Calculated properties

* ScSn4Nb3O13 [P1]: r2SCAN total magnetic moment per atom 0.00 Bohr magnetons per atom
* Br4KNa2Rb [R-3m]: r2SCAN+rVV10 calculated E_gap 4.83 eV
* Al6Ga4Sn [Immm]: r2SCAN V/N 17.8 A^3/atom
* ZnNiTe [F-43m]: r2SCAN+rVV10 hyperbolic bandwidth 0.00 eV, chroma C* 5, lightness index L* 75, CIELAB a* -4, colour coordinate b* -3, lowest principal plasma energy 3.21 eV
* As3Ca3Fe [Pnma]: r2SCAN formation energy per atom -1.09 eV atom⁻¹
* Mo2Nb2O11 [C2/m]: r2SCAN, of the electrons alone birefringence 0.197, refractive index n 2.200
* CdPPt5 [P4/mmm]: PBEsol ρ_el-ph (T = 300 K, lowest-resistivity direction) 14.52 uOhm cm, ratio of the resistivity along the least conductive direction to that along the most conductive 1.10, phonon-limited electrical resistivity at 77 K from the Ziman formula 2.86 uOhm cm, relative temperature coefficient of the electron-phonon resistivity, d(ln ρ)/dT, at 300 K 0.35 % per K, Drude relaxation time at 300 K 17.7 fs, plasma frequency (PBEsol) 4.30 eV
* AuK2Na2 [P4/nmm], spin-restricted: r2SCAN V/N 48.7 A^3/atom